We ran HSE06@PBE on the (010) surface of Cd3SSe2 [Imm2] (6.4 Å film) and found that its CBM depth below vacuum is 3.88 eV.

We ran PBE on ordered Sn₀.₅Ge₀.₅Te (112̄0) [R3m] (thickness t = 4.3 Å) and found that its CBM depth below vacuum is 3.66 eV.

When zinc-blende cadmium telluride (110) (thickness t = 13.9 Å) is calculated with r2SCAN+D4, the CBM depth below vacuum is 3.75 eV. In experiments on CdTe (zinc blende, F-43m), the electron affinity is 4.28 eV (300 K).

We ran optB88-vdW on a sheet of GeBiSbTe4 [R3m] (2 layers) (remark: doubtful) and found that its CBM depth below vacuum is 4.23 eV.

When B3 beryllium telluride (110) (thickness t = 11.9 Å) is calculated with HSE06, the CBM depth below vacuum is 3.34 eV.

We ran PBEsol on a (11-20) film of LiInS2 (about 8 Å thick (on the ordered crystal's own axes)) and found that its CBM depth below vacuum is 3.92 eV.

When ordered CdSe₀.₅Te₀.₅ (112̄0) [P3m1] (thickness t = 4.5 Å) is calculated with PBEsol, the CBM depth below vacuum is 3.52 eV.

When GeO₄Ti (010) [Cmmm] (thickness t = 6.4 Å) is calculated with PBE, the CBM depth below vacuum is 6.02 eV.

When the (100) surface of GaAl2As3 [Imm2] (4.0 Å film) is calculated with HSE06, the CBM depth below vacuum is 3.40 eV.

We ran PBE+D3(BJ) on a freestanding sheet of S₂Se₄Sn₃ [C2/m] (number of layers: 2) and found that its CBM depth below vacuum is 5.25 eV.

When CaF₂HfO₂ (112̄0) [R3m] (thickness t = 7.4 Å) is calculated with PBEsol, the CBM depth below vacuum is 1.17 eV.

When the (001) surface of rutile TiO2 [P42/mnm] (5.9 Å film) is calculated with revPBE, the CBM depth below vacuum is 3.93 eV. Measurements on TiO2 (rutile, P42/mnm) find an electron affinity of 3.9 eV (approximate).

When a (100) thin film of hafnia (thickness ≈ 12 Å, S substituted for the outermost O) is calculated with PBEsol, the CBM depth below vacuum is 5.06 eV.

We ran PBE on ordered Sn₀.₄Ge₀.₆Se₀.₄Te₀.₆ (010) [Cm] (thickness t = 4.2 Å) and found that its CBM depth below vacuum is 3.85 eV.

We ran rSCAN on zinc-blende Si₀.₅Ge₀.₅ (110) (3.9 Å film with H-terminated surfaces) and found that its CBM depth below vacuum is 2.77 eV.

We ran PBEsol on α-lithium aluminum oxide (112̄0) (thickness t = 5.7 Å) and found that its CBM depth below vacuum is 2.54 eV.